{"compound": "rock-salt NaBr", "space_group": "Fm-3m", "method": "optB88-vdW", "average electron effective mass [m_0]": 0.32}
{"compound": "CuGeO2", "space_group": "No. 36", "system": "(001) plane strained biaxially by -3%", "method": "DFT (PBE)", "average DOS within approximately ±0.2 eV of the Fermi level [states/eV per atom]": 0.333, "energy relative to the unstrained structure [meV/atom]": 17.01, "mean biaxial stress (tension positive) [GPa]": -7.556}
{"compound": "TlSbTi2O6", "space_group": "Amm2", "method": "MACE-MPA-0 (machine-learned potential)", "remark": "without LO-TO splitting", "highest optical phonon frequency at Γ [1/cm]": 638}
{"compound": "Mg6SnSb", "space_group": "No. 38", "method": "PET-OMat-S (machine-learned potential)", "E_f [eV atom⁻¹]": -0.1}